First-principles data

| formula | space group | case | theory | remark | formation energy E_f [eV] |
|---|---|---|---|---|---|
| Mg2Zn3Se4Te | R3m | neutral Te-on-Se antisite (site 4 of 4), 40-atom cell, from the pure elements | PBEsol+D3(BJ) | doubtful: it includes the strain energy of another functional's geometry | 0.86 |